compound  symmetry  case  theory  remark  result  expt.
CuAu-ordered copper indium telluride  P-4m2  -  PET-MAD-S 1.6 (machine-learned potential)  -  orientation-averaged phonon thermal conductivity at 300 K 9.759 W m⁻¹ K⁻¹; κ_lat ⊥ c at 300 K 10.37 W m⁻¹ K⁻¹; c-axis κ_lat at 300 K 8.540 W m⁻¹ K⁻¹; average lattice thermal conductivity of the isotopically pure crystal at 300 K 9.918 W m⁻¹ K⁻¹  CuInTe2 (chalcopyrite, I-42d): thermal conductivity 4.9 W/(m K) (300 K)
tetragonal lanthanum vanadate  I41/amd  +1% uniaxial strain along [001]  PET-OMAD-S+D3(BJ) (machine-learned potential)  -  orientation-averaged phonon thermal conductivity at 300 K 3.472 W m⁻¹ K⁻¹; κ_lat ⊥ c at 300 K 2.831 W m⁻¹ K⁻¹; c-axis κ_lat at 300 K 4.754 W m⁻¹ K⁻¹; average lattice thermal conductivity of the isotopically pure crystal at 300 K 3.475 W m⁻¹ K⁻¹  -
A-lanthanum oxide  -  +1.8% shear strain between [1-100] and [0001]  PET-MAD-S 1.6 (machine-learned potential)  -  orientation-averaged phonon thermal conductivity at 300 K 2.992 W m⁻¹ K⁻¹; κ_lat ⊥ c at 300 K 3.113 W m⁻¹ K⁻¹; c-axis κ_lat at 300 K 2.750 W m⁻¹ K⁻¹; average lattice thermal conductivity of the isotopically pure crystal at 300 K 2.993 W m⁻¹ K⁻¹  -
monoclinic lead metaniobate (PbNb2O6)  C2/m  -  r²SCAN  doubtful  orientation-averaged phonon thermal conductivity at 300 K 2.205 W m⁻¹ K⁻¹; average lattice thermal conductivity of the isotopically pure crystal at 300 K 2.208 W m⁻¹ K⁻¹  -
monoclinic Au1 O4 Sb1  C2/c  -  PBEsol  doubtful  orientation-averaged phonon thermal conductivity at 300 K 14.48 W m⁻¹ K⁻¹; average lattice thermal conductivity of the isotopically pure crystal at 300 K 14.52 W m⁻¹ K⁻¹  -
4H-silicon carbide  P63mc  -0.5% biaxial strain in the (11-20) plane  PET-OMAD-S (machine-learned potential)  -  orientation-averaged phonon thermal conductivity at 300 K 434.0 W m⁻¹ K⁻¹; κ_lat ⊥ c at 300 K 472.5 W m⁻¹ K⁻¹; c-axis κ_lat at 300 K 356.8 W m⁻¹ K⁻¹; average lattice thermal conductivity of the isotopically pure crystal at 300 K 488.6 W m⁻¹ K⁻¹  SiC (4H, P63mc): thermal conductivity 4.8 W/(cm K) (single crystal, 5e+15 carriers per cm³, in the basal plane, 298 K, n-type, steady-state temperature difference); unstrained SiC (4H, P63mc): thermal conductivity 4.9 W/(cm K), or 490 W/(m K) (298 K, high purity), thermal conductivity 324 W/(m K) (single crystal, along c, 300 K, semi-insulating)
zinc-blende ZnSe  F-43m  +1% uniaxial strain along [110]  PET-OMat-S (machine-learned potential)  -  orientation-averaged phonon thermal conductivity at 300 K 15.36 W m⁻¹ K⁻¹; average lattice thermal conductivity of the isotopically pure crystal at 300 K 16.19 W m⁻¹ K⁻¹  unstrained ZnSe (cubic, F-43m): thermal conductivity 18 W/(m K) (single crystal)
orthorhombic ordered Mg0.5Zn0.5O  Cmmm  -  r²SCAN  -  orientation-averaged phonon thermal conductivity at 300 K 28.43 W m⁻¹ K⁻¹; average lattice thermal conductivity of the isotopically pure crystal at 300 K 30.16 W m⁻¹ K⁻¹  -
rhombohedral B1 F1 S1  R3m  -  rev-vdW-DF2  doubtful: two programs disagree under rev-vdW-DF2  orientation-averaged phonon thermal conductivity at 300 K 22.28 W m⁻¹ K⁻¹; κ_lat ⊥ c at 300 K 32.21 W m⁻¹ K⁻¹  -
orthorhombic ordered Mg0.75Zn0.25O  Imm2  -  PET-MAD-S 1.6+D3(BJ) (machine-learned potential)  -  orientation-averaged phonon thermal conductivity at 300 K 27.83 W m⁻¹ K⁻¹; average lattice thermal conductivity of the isotopically pure crystal at 300 K 28.99 W m⁻¹ K⁻¹  -
monoclinic silicon (Si)  P21/m  -  PBEsol  doubtful: two programs disagree under PBEsol  orientation-averaged phonon thermal conductivity at 300 K 43.28 W m⁻¹ K⁻¹; average lattice thermal conductivity of the isotopically pure crystal at 300 K 44.49 W m⁻¹ K⁻¹  Si (diamond, Fd-3m): thermal conductivity 1.48 W/(cm K) (300 K)
rhombohedral Al6 As7 B1  R3m  -  r²SCAN  doubtful: two programs disagree under PBEsol  orientation-averaged phonon thermal conductivity at 300 K 24.22 W m⁻¹ K⁻¹; c-axis κ_lat at 300 K 21.18 W m⁻¹ K⁻¹; average lattice thermal conductivity of the isotopically pure crystal at 300 K 24.24 W m⁻¹ K⁻¹  -
wurtzite BeS  P63mc  +2% biaxial strain in the (0001) plane  PET-MAD-S 1.6 (machine-learned potential)  -  orientation-averaged phonon thermal conductivity at 300 K 92.49 W m⁻¹ K⁻¹; κ_lat ⊥ c at 300 K 93.19 W m⁻¹ K⁻¹; c-axis κ_lat at 300 K 91.10 W m⁻¹ K⁻¹; average lattice thermal conductivity of the isotopically pure crystal at 300 K 97.89 W m⁻¹ K⁻¹  -
tetragonal Mg5 O6 Zn1  P-4m2  at 6 GPa  r²SCAN  -  orientation-averaged phonon thermal conductivity at 300 K 25.11 W m⁻¹ K⁻¹; κ_lat ⊥ c at 300 K 24.44 W m⁻¹ K⁻¹; c-axis κ_lat at 300 K 26.46 W m⁻¹ K⁻¹; average lattice thermal conductivity of the isotopically pure crystal at 300 K 26.29 W m⁻¹ K⁻¹  -
rhombohedral Al1 P1 Si1  R3m  -  PET-MAD-S 1.6 (machine-learned potential)  -  orientation-averaged phonon thermal conductivity at 300 K 87.80 W m⁻¹ K⁻¹; κ_lat ⊥ c at 300 K 94.97 W m⁻¹ K⁻¹; c-axis κ_lat at 300 K 73.46 W m⁻¹ K⁻¹; average lattice thermal conductivity of the isotopically pure crystal at 300 K 89.34 W m⁻¹ K⁻¹  -
orthorhombic Ge1 O4 Ti1  Cmmm  -  PBEsol  doubtful: two programs disagree under PBEsol  orientation-averaged phonon thermal conductivity at 300 K 18.39 W m⁻¹ K⁻¹; average lattice thermal conductivity of the isotopically pure crystal at 300 K 18.68 W m⁻¹ K⁻¹  -